Relaxed structures from a DFT study of P on Si's site next to a vacancy of Si in SiO2 (P3221)

They can include metastable forms and reference structures, such as a clean host or a free molecule. Learned potentials proposed many of the starting structures, and made any amorphous part.

A periodic cell (O96PSi46, charge -3), relaxed in HSE06:
143
Lattice="-12.2981 4.2602 0 -2.4596 -12.7805 0 7.3788 4.2602 10.8321" pbc="T T T"
Si -8.38 -6.281 0.011
Si -3.553 -6.29 0.012
O -12.012 2.415 0.501
O -7.078 2.489 0.519
O -4.541 -10.4 0.592
O -6.89 -6.168 0.624
O -2.101 -6.033 0.646
O -4.558 -1.76 0.595
O -9.482 -1.637 0.667
O -9.524 1.73 1.014
O -4.606 1.794 1.096
O -4.486 -6.834 1.211
O -9.383 -6.608 1.234
O -2.138 -2.495 1.181
O -11.907 -2.396 1.171
O -7.01 -2.314 1.208
Si -10.879 -5.928 1.322
O -2.182 -11.36 1.543
O -11.912 -7.117 1.69
Si -6.081 2.048 1.701
Si -10.926 2.166 1.665
Si -1.058 -6.44 1.815
Si -3.605 -2.258 1.797
Si -8.474 -2.084 1.836
Si -3.626 -10.78 1.868
Si -5.95 -6.59 1.85
O -4.143 -3.63 2.447
O -6.565 0.689 2.407
Si 1.525 0.881 2.425
O -8.88 -3.48 2.508
O -10.796 3.529 2.489
O -6.43 -7.946 2.569
O -1.518 -7.757 2.61
O 0.893 -3.319 2.595
O -1.942 0.813 2.633
O -10.926 -5.044 2.708
O -3.515 -9.487 2.833
O -5.986 3.195 2.823
O -5.957 -5.403 2.949
O -0.958 -5.208 2.859
O -3.595 -1.161 2.971
O -8.473 -0.959 2.984
Si -9.93 -4.125 3.546
Si -7.508 -8.556 3.613
Si -2.59 -8.428 3.612
Si -5.087 -4.224 3.618
Si -0.073 -4.094 3.615
Si -7.509 0.174 3.621
Si -2.773 0.002 3.721
O 1.286 1.393 3.939
O -8.422 -7.386 4.202
O -3.543 -7.258 4.177
O -6.032 -3.076 4.234
O -8.372 1.352 4.236
O -1.102 -3.063 4.287
O -10.75 -2.957 4.29
O -3.81 0.993 4.432
O -9.107 -4.92 4.679
O -6.564 -0.541 4.726
O -4.187 -4.83 4.808
O 0.833 -4.768 4.769
O -1.776 -0.617 4.819
O -4.264 3.51 4.829
O -1.837 -9.103 4.868
O -8.958 3.891 5.066
Si 1.163 2.202 5.316
Si -8.593 -6.285 5.353
Si -3.684 -6.236 5.415
Si -6.086 -1.928 5.387
Si 1.351 -6.128 5.455
Si -1.228 -1.98 5.483
Si -3.75 2.158 5.549
Si -8.573 2.461 5.458
O 2.584 2.424 6.045
O -7.166 -6.027 6.054
O -2.258 -5.99 6.118
O -4.642 -1.742 6.05
O 0.209 -1.703 6.129
O -2.267 2.378 6.109
O -9.593 -1.59 6.276
O -7.145 2.318 6.277
O -4.735 -6.876 6.448
O 0.146 1.552 6.398
O 0.242 -6.698 6.474
O 2.677 -2.578 6.482
O -7.141 -2.372 6.515
O -7.167 6.006 6.477
O -2.235 -2.566 6.576
O -4.686 1.698 6.766
Si 3.679 1.965 7.124
Si -6.151 -6.6 7.181
Si -1.179 -6.513 7.195
Si 1.294 -2.248 7.189
Si -1.244 1.783 7.245
Si -3.691 -2.313 7.252
Si -8.495 -2.158 7.33
Si -6.138 1.895 7.409
O -1.642 -7.93 7.785
O -4.215 -3.739 7.756
O 0.733 -3.619 7.845
O -4.276 4.782 7.767
O 3.267 -7.822 7.888
O -1.801 0.503 7.979
O 3.269 0.67 7.98
O -6.554 0.485 8.132
O 3.82 3.185 8.195
O -0.985 3.017 8.294
O -5.977 -5.588 8.376
O -1.039 -5.454 8.401
O -3.571 -1.209 8.386
O 1.442 -1.17 8.387
O 3.901 -5.315 8.537
O -6.047 3.005 8.574
Si -0.119 4.201 8.927
Si 2.294 -8.535 8.952
Si -0.11 -4.296 9.03
Si -5.249 -4.218 8.971
Si -5.104 4.222 9.036
Si 2.325 -0.026 9.071
P -7.483 -0.027 9.285
O -6.254 -3.161 9.424
Si -2.763 -0.191 9.371
O 1.35 -7.421 9.632
O 3.832 -3.067 9.568
O -3.418 1.306 9.631
O -6.094 5.343 9.633
O -1.046 5.351 9.565
O -1.047 -3.245 9.785
O 1.368 1.079 9.751
O -4.175 -4.892 10.063
O 0.925 -4.909 10.114
O -1.326 -0.664 10.066
O 0.862 3.632 10.085
O 5.602 3.559 10.132
O 3.25 -0.655 10.245
O -4.099 3.741 10.204
O 5.459 -4.688 10.518
Si -1.163 6.533 10.676
Si 1.37 -6.301 10.789
O -3.661 -0.825 10.826
Si 6.187 2.216 10.774
Si -3.543 2.348 10.818
Si 1.345 2.287 10.812

A periodic cell (O96PSi46, charge -1), relaxed in HSE06:
143
Lattice="-12.2981 4.2602 0 -2.4596 -12.7805 0 7.3788 4.2602 10.8321" pbc="T T T"
Si -6.031 -10.493 0.033
Si -1.145 -2.089 0.04
Si -10.992 -2.003 0.143
Si -8.507 2.194 0.052
O -2.34 -6.09 0.433
O -11.996 -5.886 0.491
O -4.566 -1.934 0.529
O -9.431 -1.828 0.548
O -4.551 -10.184 0.583
O -11.969 2.385 0.645
O -7.143 -5.994 0.685
O -7.046 2.5 0.655
O -9.59 -6.877 0.981
O -4.679 -6.827 1.042
O -2.098 -10.968 1.096
O -6.993 -2.583 1.143
O -2.144 -2.546 1.216
O -9.507 1.734 1.232
O -4.547 1.882 1.248
O -11.8 -2.243 1.505
Si -11.012 -6.503 1.621
Si -3.516 -10.592 1.747
Si -8.45 -2.282 1.749
Si -6.079 -6.48 1.793
Si -3.604 -2.197 1.797
Si -6.032 2.073 1.833
Si -10.976 2.005 1.86
O -11.672 -7.823 2.233
O -6.582 -7.827 2.516
O -8.932 -3.65 2.453
O -6.513 0.675 2.455
O -1.627 0.896 2.493
O 0.834 -3.54 2.669
O -4.163 -3.406 2.685
O -3.55 -0.874 2.715
O -3.316 -9.368 2.761
O -10.807 -5.459 2.817
O -8.403 -1.101 2.847
O -1.249 -7.712 2.948
O -5.866 -5.354 2.919
O 1.325 -1.04 2.919
Si 0.017 -6.718 3.029
O -6.028 3.217 2.969
Si -9.986 -4.263 3.511
Si -2.674 0.217 3.501
Si -9.99 4.345 3.498
Si -7.572 -8.427 3.645
Si -7.491 0.023 3.555
Si -2.464 -8.408 3.724
Si -5.058 -4.219 3.735
O -0.369 -5.393 3.843
O -11.069 -3.138 3.877
Si 0.085 -3.852 4.09
O -3.669 1.314 4.14
O -8.519 -7.269 4.235
O -1.281 -2.958 4.22
O -8.41 1.151 4.225
O -3.507 -7.325 4.292
O 1.408 1.174 4.265
O -6.141 -3.273 4.473
O -8.899 3.725 4.497
O -6.561 -0.68 4.672
O -1.817 -0.422 4.69
O -9.2 -4.828 4.806
O -4.087 -4.862 4.854
O -4.248 3.737 4.862
O -1.844 -9.222 4.969
Si -8.534 2.367 5.291
Si -8.628 -6.201 5.443
O 0.963 -3.536 5.37
Si -1.555 -1.858 5.376
Si -3.726 2.31 5.408
Si -3.553 -6.246 5.486
Si -6.573 -2.079 5.472
Si 1.197 2.167 5.515
O -8.083 -2.321 6.011
O -2.266 2.512 6.048
O -7.095 2.612 5.989
O -2.065 -6.125 6.121
O -7.158 -6.02 6.098
O -2.931 -2.243 6.134
O 2.606 2.432 6.238
O 2.681 -2.176 6.408
O -0.334 -1.702 6.382
O -4.722 1.703 6.527
O -4.633 -6.739 6.588
O 0.134 1.566 6.569
O -7.169 6.054 6.588
O 1.578 -6.123 6.678
O -5.516 -1.958 6.679
O 0.534 -7.102 6.81
Si 1.093 -2.452 6.794
Si -6.106 -6.538 7.219
Si -9.179 -2.263 7.198
Si -6.172 2.03 7.168
Si -1.283 1.982 7.217
Si -1.003 -6.582 7.263
Si -4.037 -2.229 7.28
Si 3.694 1.927 7.314
O -6.847 0.698 7.774
O 3.106 -7.955 7.928
O -1.588 -7.926 7.923
O 0.954 -3.673 7.87
O 3.269 0.5 7.905
O -1.966 0.731 7.944
O -4.136 4.864 7.894
O -4.055 -3.695 7.959
O 1.245 -1.234 8.101
O 3.596 -5.372 8.229
O -0.949 -5.402 8.337
O -1.079 3.157 8.301
O -6.022 -5.419 8.376
O -3.737 -1.117 8.41
O -5.994 3.096 8.356
O 3.779 3.003 8.518
Si 2.154 -0.21 8.852
Si -7.719 -0.034 8.908
Si -0.016 -4.246 8.969
Si -0.104 4.204 9.027
Si 2.248 -8.617 9.128
Si -5.05 -4.336 9.054
Si -2.792 -0.009 9.104
Si -5.063 4.204 9.051
O -0.987 -3.119 9.583
O 1.32 0.977 9.596
O -5.982 -3.178 9.659
O 3.616 -3.231 9.683
O -6.011 5.33 9.699
O -1.018 5.318 9.746
O 1.361 -7.461 9.817
O -3.722 1.018 9.936
O -6.72 -0.703 9.975
O 3.005 -0.877 10.103
O -1.734 -0.666 10.129
O 0.816 3.492 10.136
O -4.154 -4.981 10.216
O 0.828 -4.886 10.184
O -4.12 3.575 10.199
O 5.719 3.562 10.23
Si -6.075 -1.972 10.715
Si -1.152 -2.031 10.745
Si 1.343 2.099 10.746
P 3.702 -2.092 10.759

A periodic cell (O96PSi46, charge +1, net moment 2 μB), relaxed in HSE06:
143
Lattice="-12.2981 4.2602 0 -2.4596 -12.7805 0 7.3788 4.2602 10.8321" pbc="T T T"
Si -6.062 -1.981 0.017
Si -11.054 -1.895 -0.001
Si -1.181 -1.934 0.061
Si -8.458 2.1 0.133
Si -6.031 -10.46 0.162
O -2.288 -6.283 0.412
O -11.963 2.488 0.579
O -7.277 -6.003 0.677
O -4.607 -1.781 0.671
O -4.534 -10.2 0.766
O -9.665 -1.607 0.761
O -7.004 2.357 0.77
O -9.625 -7.197 0.873
O -4.789 -6.772 0.986
O -12.131 -2.495 1.058
O -7.165 -2.423 1.101
Si -11.169 -6.924 1.295
O -2.109 -2.352 1.305
O -9.527 1.836 1.307
O -4.514 1.893 1.388
O -2.21 -10.928 1.473
Si -1.313 -6.553 1.672
Si -6.186 -6.512 1.747
Si -8.604 -2.225 1.805
Si -3.614 -2.238 1.846
Si -11.043 2.009 1.812
P -3.575 -10.698 1.906
Si -6.009 2.017 1.976
O -11.04 -5.528 2.186
O -9.158 -3.642 2.322
O -11.605 -8.048 2.371
O -6.651 -7.89 2.425
O -4.135 -3.642 2.411
O 0.736 -3.644 2.418
O -1.882 -7.802 2.519
O -1.831 0.805 2.459
O -6.477 0.615 2.613
O -1.287 -5.293 2.679
O -6.008 -5.407 2.9
O -3.73 -9.614 3.038
O -8.408 -1.167 3.018
O -3.566 -1.132 3.017
O 1.191 -1.142 2.985
O -6.014 3.165 3.118
Si -10.17 -4.559 3.191
Si -0.217 -4.395 3.476
Si -5.085 -4.265 3.549
Si -2.548 -0.06 3.637
Si -10.116 4.246 3.553
Si -7.378 -8.564 3.693
Si -2.749 -8.468 3.701
Si -7.46 -0.061 3.687
O -11.207 -3.598 3.995
O -6.058 -3.146 4.181
O 1.39 1.188 4.245
O -9.228 -5.257 4.327
O 0.721 -5.289 4.433
O -1.045 -3.343 4.369
O -8.405 1.078 4.373
O -3.692 -7.421 4.495
O -1.4 -0.745 4.535
O -3.449 0.889 4.538
O -3.823 3.464 4.592
O -8.044 -7.482 4.653
O -4.124 -4.848 4.691
O -1.77 -9.146 4.78
O -9.248 3.56 4.765
O -6.554 -0.668 4.866
Si 1.144 -6.688 5.107
Si -8.426 2.342 5.338
Si -8.486 -6.163 5.447
Si -6.083 -2.109 5.414
Si -1.03 -2.08 5.352
Si 1.321 2.298 5.405
Si -3.715 -6.156 5.522
Si -3.475 2.182 5.474
O -9.65 -2.3 5.686
O -7.007 2.818 5.883
O 0.487 -1.923 5.952
O 2.775 2.618 6.014
O -2.23 -5.937 6.11
O -4.621 -2.027 6.057
O -2.06 2.415 6.182
O -7.232 -5.516 6.289
O 0.162 -6.992 6.351
O -7.157 -2.555 6.529
O -2.06 -2.299 6.567
O 0.416 1.734 6.615
O -4.608 1.886 6.578
O -7.082 6.189 6.587
O -4.758 -6.288 6.746
O 3.042 -2.514 6.785
Si -8.672 -2.265 6.961
Si -6.038 2.335 7.096
Si -1.161 -6.539 7.152
Si 1.373 -2.231 7.233
Si -3.526 -2.108 7.227
Si 3.763 2.174 7.208
Si -1.015 1.945 7.312
Si -6.144 -5.864 7.483
O 3.532 -5.034 7.609
O -6.842 1.06 7.704
O -1.788 -7.806 7.903
O 1.051 -3.641 7.9
O 3.248 0.791 7.861
Si 3.924 -3.552 7.965
O -1.443 0.57 8.016
O 3.207 -7.611 8.05
O -3.63 -0.758 8.092
O -3.788 -3.314 8.242
O -5.884 3.506 8.155
O -4.162 5.561 8.227
O -0.799 -5.433 8.265
O 1.418 -1.021 8.254
O 3.827 3.307 8.354
O -0.981 3.06 8.459
O -5.911 -4.661 8.599
Si 0.029 -4.287 8.996
Si -2.615 0.08 9.011
Si 2.323 0.113 8.981
Si 2.298 -8.401 9.113
Si -0.1 4.232 9.097
Si -5.069 4.544 9.077
Si -4.655 -3.945 9.442
O 3.462 -3.084 9.409
O -0.911 -3.084 9.469
O -6.68 -1.203 9.61
O 1.344 1.146 9.698
O -3.443 1.292 9.653
O 6.09 1.134 9.824
O 1.354 -7.356 9.886
O -1.11 5.135 9.937
O -3.837 -5.147 10.077
O 3.247 -0.588 10.096
O 0.981 3.676 10.147
O -1.961 -0.802 10.187
O -4.186 3.736 10.156
O 5.718 3.691 10.202
O 0.858 -4.848 10.262
O -6.072 -0.441 10.291
O -4.68 -2.869 10.728
Si -1.249 -2.136 10.728
Si 3.603 -2.047 10.667

A periodic cell (O96PSi46, net moment 1 μB), relaxed in HSE06:
143
Lattice="-12.2981 4.2602 0 -2.4596 -12.7805 0 7.3788 4.2602 10.8321" pbc="T T T"
Si -11.049 -1.898 0.002
Si -6.023 -10.449 0.088
Si -1.181 -1.945 0.097
Si -8.471 2.093 0.101
O -2.252 -6.112 0.562
O -4.6 -1.807 0.635
O -11.977 2.513 0.635
O -4.537 -10.205 0.73
O -7.256 -6.03 0.663
O -9.631 -1.616 0.714
O -9.653 -7.134 0.819
O -7.026 2.355 0.753
O -4.754 -6.742 1.057
O -12.09 -2.455 1.115
O -7.146 -2.457 1.078
Si -11.204 -6.856 1.217
O -2.117 -2.378 1.332
O -9.541 1.785 1.259
O -4.526 1.883 1.291
O -2.246 -10.99 1.494
Si -6.182 -6.516 1.758
Si -1.265 -6.536 1.754
Si -3.633 -2.253 1.836
Si -8.584 -2.234 1.774
Si -11.026 1.999 1.835
P -3.61 -10.711 1.895
Si -6.003 1.986 1.928
O -11.67 -8 2.241
O -11.065 -5.481 2.166
O -9.145 -3.648 2.296
O -6.649 -7.897 2.429
O -4.154 -3.66 2.4
O 0.725 -3.653 2.421
O -1.859 -7.831 2.516
O -1.917 0.827 2.457
O -6.436 0.565 2.55
O -1.227 -5.357 2.849
O -6.052 -5.404 2.916
O -3.752 -9.602 3.005
O -8.398 -1.173 2.977
O 1.283 -1.181 3.032
O -3.629 -1.13 2.993
O -5.99 3.121 3.08
Si -10.182 -4.524 3.177
Si -0.18 -4.363 3.548
Si -5.105 -4.27 3.545
Si -10.023 4.255 3.518
Si -7.467 -0.04 3.638
Si -2.641 -0.039 3.631
Si -7.407 -8.575 3.679
Si -2.747 -8.488 3.688
O -11.154 -3.501 3.994
O -6.057 -3.127 4.159
O -8.393 1.138 4.224
O 1.446 1.155 4.248
O -9.27 -5.241 4.327
O -1.047 -3.291 4.371
O -3.678 -7.43 4.485
O 0.799 -5.188 4.525
O -1.501 -0.71 4.539
O -3.566 0.917 4.506
O -8.133 -7.491 4.591
O -3.865 3.498 4.629
O -8.97 3.672 4.596
O -4.148 -4.859 4.688
O -1.781 -9.191 4.76
O -6.604 -0.658 4.85
Si 1.192 -6.62 5.146
Si -8.436 2.336 5.302
Si -8.529 -6.181 5.424
Si -6.102 -2.087 5.389
Si -1.076 -2.03 5.363
Si 1.327 2.265 5.398
Si -3.724 -6.167 5.515
Si -3.512 2.193 5.476
O -9.628 -2.228 5.781
O -6.975 2.63 5.915
O -4.643 -1.957 6.03
O 0.389 -1.81 5.98
O 2.758 2.625 6.039
O -2.246 -5.939 6.115
O -2.041 2.391 6.079
O -7.248 -5.564 6.247
O 0.161 -6.975 6.337
O -7.131 -2.602 6.512
O 2.894 -2.37 6.515
O -2.119 -2.307 6.554
O 0.407 1.701 6.597
O -7.104 6.172 6.582
O -4.778 -6.32 6.73
O -4.554 1.916 6.663
Si -8.623 -2.316 7.033
Si -1.16 -6.536 7.145
Si 1.416 -2.246 7.137
Si -3.572 -2.114 7.215
Si 3.741 2.126 7.218
Si -6.043 2.236 7.166
Si -1.038 1.938 7.253
Si -6.175 -5.906 7.457
O 1.025 -3.669 7.784
O 3.221 0.731 7.829
O -1.767 -7.828 7.872
O 3.683 -5.179 7.854
O -6.657 0.922 7.861
O 3.246 -7.785 7.993
O -1.515 0.586 7.96
O -3.659 -0.805 8.142
O -3.862 -3.366 8.163
O -5.948 3.464 8.19
O -4.2 5.51 8.184
O -0.818 -5.443 8.273
O 1.394 -1.117 8.281
O -1.015 3.073 8.383
O 3.813 3.227 8.399
O -5.957 -4.711 8.585
Si -7.686 0.057 8.722
Si 0.053 -4.268 8.924
Si 2.326 0.003 8.952
Si -2.634 0.077 9.002
Si -0.101 4.206 9.049
Si 2.303 -8.461 9.103
Si -5.099 4.509 9.069
Si -4.702 -3.953 9.405
O -0.899 -3.086 9.441
O -6.747 -1.021 9.627
O 3.714 -3.278 9.664
O 1.375 1.052 9.703
O -3.471 1.266 9.672
O 1.389 -7.336 9.798
O 6.109 1.137 9.845
O -1.083 5.138 9.891
O 3.288 -0.697 10.033
O -3.884 -5.143 10.071
O 0.966 3.597 10.081
O -4.184 3.723 10.141
O 0.89 -4.83 10.195
O -1.892 -0.764 10.154
O 5.686 3.677 10.251
O -6.026 -0.292 10.46
O -4.698 -2.827 10.64
Si -1.224 -2.125 10.689
Si 3.683 -2.077 10.748
Si 1.33 2.219 10.808

A periodic cell (O96PSi46, net moment 1 μB), relaxed in HSE06:
143
Lattice="-12.2981 4.2602 0 -2.4596 -12.7805 0 7.3788 4.2602 10.8321" pbc="T T T"
Si -6.03 -10.497 0.037
Si -1.132 -2.092 0.046
Si -8.506 2.203 0.048
Si -10.988 -1.998 0.148
O -2.324 -6.099 0.445
O -11.994 -5.907 0.488
O -4.564 -1.935 0.518
O -9.423 -1.819 0.542
O -4.549 -10.187 0.577
O -7.039 2.514 0.634
O -7.133 -5.975 0.682
O -11.959 2.381 0.654
O -9.579 -6.861 0.991
O -2.103 -10.988 1.091
O -4.673 -6.81 1.053
O -6.994 -2.579 1.159
O -2.138 -2.542 1.215
O -9.496 1.729 1.229
O -4.55 1.857 1.234
O -11.771 -2.258 1.523
Si -11.009 -6.509 1.626
Si -3.519 -10.611 1.745
Si -6.083 -6.479 1.794
Si -8.456 -2.277 1.754
Si -3.603 -2.206 1.787
Si -6.036 2.07 1.817
Si -10.962 2 1.867
O -11.651 -7.837 2.239
O -6.533 0.669 2.419
O -6.588 -7.834 2.5
O -8.956 -3.639 2.459
O -1.646 0.878 2.477
O -4.158 -3.437 2.647
O 0.854 -3.551 2.676
O -3.56 -0.9 2.73
O -3.314 -9.391 2.764
O -10.826 -5.454 2.818
O -1.249 -7.723 2.944
O -5.89 -5.361 2.932
O -8.412 -1.104 2.864
O 1.34 -1.048 2.93
Si 0.016 -6.73 3.033
O -6.027 3.205 2.958
Si -9.997 -4.269 3.516
Si -7.501 0.041 3.537
Si -2.682 0.203 3.501
Si -9.985 4.349 3.504
Si -7.575 -8.435 3.633
Si -2.468 -8.418 3.715
Si -5.066 -4.215 3.707
O -0.369 -5.406 3.853
O -11.086 -3.151 3.925
Si 0.095 -3.863 4.088
O -3.678 1.3 4.137
O -8.524 -7.275 4.221
O -1.259 -2.958 4.219
O -8.412 1.176 4.204
O 1.414 1.198 4.247
O -3.513 -7.322 4.265
O -6.132 -3.238 4.431
O -8.911 3.744 4.532
O -6.563 -0.639 4.668
O -1.811 -0.424 4.69
O -4.109 -4.851 4.844
O -9.209 -4.832 4.812
O -4.249 3.732 4.851
O -1.852 -9.204 4.982
Si -8.529 2.373 5.292
Si -8.637 -6.216 5.434
Si -3.604 -6.248 5.449
O 0.965 -3.597 5.389
Si -6.52 -2.045 5.435
Si -1.528 -1.854 5.373
Si -3.729 2.305 5.399
Si 1.195 2.174 5.507
O -8.044 -2.313 5.999
O -2.263 2.507 6.029
O -7.091 2.61 5.992
O -2.101 -6.109 6.102
O -7.172 -6.028 6.097
O -2.886 -2.256 6.154
O 2.6 2.462 6.239
O 2.693 -2.211 6.407
O -0.289 -1.7 6.363
O -4.717 1.705 6.53
O -4.647 -6.747 6.573
O 0.138 1.558 6.558
O -7.182 6.039 6.578
O 1.547 -6.112 6.715
O -5.48 -1.944 6.652
Si 1.112 -2.474 6.798
O 0.616 -6.998 6.932
Si -6.12 -6.546 7.218
Si -9.017 -2.286 7.248
Si -6.164 2.034 7.17
Si -1.28 1.983 7.198
Si -1.152 -6.515 7.309
Si -4.009 -2.225 7.282
Si 3.684 1.919 7.304
O -6.844 0.698 7.778
O 3.107 -7.968 7.919
O -1.547 -7.907 7.948
O 0.959 -3.721 7.863
O 3.237 0.502 7.894
O -1.96 0.747 7.95
O -4.132 4.857 7.901
O -4.054 -3.693 7.957
O 1.266 -1.289 8.131
O 3.6 -5.362 8.255
O -1.064 3.182 8.258
O -6.026 -5.414 8.361
O -0.983 -5.355 8.354
O -3.725 -1.112 8.413
O -5.994 3.094 8.364
O 3.784 3.009 8.503
Si 2.151 -0.226 8.863
Si -7.697 -0.003 8.938
Si -5.058 -4.333 9.046
Si -0.019 -4.207 9
Si -0.105 4.194 9.037
Si 2.25 -8.635 9.145
Si -2.792 0.008 9.107
Si -5.064 4.202 9.059
O -5.996 -3.171 9.637
O -0.98 -3.073 9.581
O 1.305 0.951 9.609
O 3.615 -3.222 9.696
O -6.009 5.34 9.694
O -1.003 5.332 9.73
O 1.375 -7.44 9.782
O -3.731 1.031 9.933
O -6.716 -0.702 9.99
O 3.033 -0.861 10.109
O -1.736 -0.635 10.144
O 0.818 3.473 10.126
O -4.166 -4.979 10.211
O 0.81 -4.891 10.192
O -4.129 3.583 10.219
O 5.73 3.566 10.236
Si -6.074 -1.984 10.718
P 3.713 -2.079 10.776
Si -1.151 -1.995 10.759
Si 1.34 2.081 10.752

A periodic cell (O96PSi46, charge -1), relaxed in HSE06:
143
Lattice="-12.2981 4.2602 0 -2.4596 -12.7805 0 7.3788 4.2602 10.8321" pbc="T T T"
Si -11.033 -1.906 0.007
Si -5.987 -10.452 0.081
Si -1.137 -1.89 0.123
Si -8.491 2.19 0.097
O -2.23 -6.187 0.523
O -7.23 -6.031 0.657
O -4.607 -1.773 0.661
O -9.61 -1.627 0.715
O -7.04 2.475 0.739
O -11.937 2.56 0.675
O -4.516 -10.242 0.762
O -9.63 -7.104 0.882
O -4.728 -6.827 0.963
O -12.069 -2.467 1.121
O -7.133 -2.488 1.087
O -4.546 1.902 1.248
Si -11.185 -6.823 1.275
O -9.51 1.764 1.27
O -2.101 -2.243 1.361
O -2.282 -11.156 1.631
Si -6.118 -6.546 1.705
Si -1.258 -6.545 1.735
Si -8.566 -2.237 1.783
Si -3.625 -2.213 1.854
Si -10.987 2.009 1.858
Si -6.015 2.039 1.893
P -3.632 -10.746 1.956
O -11.057 -5.454 2.222
O -11.644 -7.973 2.297
O -9.123 -3.643 2.326
O -6.611 -7.904 2.414
O -4.074 -3.655 2.388
O 0.736 -3.644 2.413
O -6.472 0.612 2.485
O -1.827 -7.817 2.552
O -2.045 0.88 2.553
O -1.235 -5.327 2.793
O -5.947 -5.431 2.856
O -3.73 -9.58 3.012
O -8.38 -1.16 2.968
O -3.686 -1.129 3.046
O 1.35 -1.201 3.081
O -5.965 3.139 3.078
Si -10.16 -4.507 3.219
Si -0.193 -4.351 3.522
Si -5.039 -4.285 3.515
Si -7.435 -0.027 3.616
Si -9.97 4.246 3.572
Si -7.363 -8.573 3.671
Si -2.717 -8.489 3.708
Si -2.713 -0.04 3.712
O -11.127 -3.48 4.026
O -6.007 -3.152 4.115
O -1.058 -3.275 4.339
O -8.35 1.128 4.254
O 1.482 1.11 4.343
O -9.25 -5.243 4.355
O -3.644 -7.45 4.538
O 0.765 -5.177 4.513
O -8.072 -7.482 4.592
O -1.545 -0.715 4.581
O -3.642 0.874 4.629
O -3.819 3.473 4.599
O -8.883 3.667 4.616
O -4.107 -4.879 4.678
O -1.735 -9.208 4.755
O -6.515 -0.667 4.767
Si 1.209 -6.582 5.162
Si -6.084 -2.105 5.346
Si -8.393 2.319 5.343
Si -8.5 -6.188 5.438
Si -1.098 -2.048 5.376
Si 1.37 2.272 5.439
Si -3.711 -6.169 5.546
Si -3.506 2.205 5.52
O -9.628 -2.144 5.787
O -4.64 -2.002 6.027
O 0.365 -1.81 5.989
O -6.947 2.586 5.989
O -1.998 2.352 6.056
O 2.807 2.642 6.061
O -2.241 -5.935 6.162
O 0.177 -6.952 6.347
O -7.232 -5.56 6.259
O -7.167 -2.62 6.399
O 2.87 -2.362 6.497
O -2.134 -2.381 6.555
O -7.073 6.136 6.588
O 0.453 1.778 6.669
O -4.777 -6.297 6.754
O -4.495 2.059 6.758
Si -8.599 -2.259 7.039
Si 1.409 -2.245 7.137
Si -1.136 -6.535 7.17
Si -3.58 -2.104 7.224
Si 3.78 2.11 7.237
Si -1.015 1.987 7.278
Si -6.021 2.204 7.264
Si -6.175 -5.873 7.489
O 0.99 -3.662 7.774
O 3.237 0.719 7.83
O -1.705 -7.854 7.879
O 3.236 -7.788 7.923
O 3.701 -5.152 7.866
O -6.517 0.854 7.916
O -3.568 -0.731 8.043
O -1.427 0.649 8.043
O -3.862 -3.297 8.246
O -4.213 5.544 8.223
O -0.805 -5.463 8.318
O 1.386 -1.107 8.275
O -5.981 3.477 8.26
O -1.071 3.172 8.361
O 3.866 3.196 8.431
O -5.987 -4.651 8.577
Si -7.43 -0.18 8.816
Si 0.071 -4.274 8.941
O -6.373 -1.596 8.905
Si 2.358 -0.025 8.959
Si -2.596 0.091 9.002
Si 2.355 -8.449 9.079
Si -0.105 4.248 9.052
Si -5.098 4.517 9.105
Si -4.805 -3.805 9.451
O 3.813 -3.325 9.538
O -0.901 -3.121 9.486
O 1.433 1.044 9.724
O -3.456 1.255 9.686
O 1.429 -7.347 9.798
O -1.034 5.27 9.846
O 6.14 1.141 9.931
O 3.315 -0.757 10.012
O -6.679 -0.783 10.144
O 0.908 3.577 10.101
O -4.151 3.723 10.149
O -4.045 -5.041 10.156
O 0.945 -4.828 10.188
O -1.891 -0.787 10.15
O 5.773 3.712 10.214
Si 3.73 -2.191 10.639
O -4.692 -2.72 10.726
Si -1.214 -2.132 10.712
Si 1.335 2.211 10.819
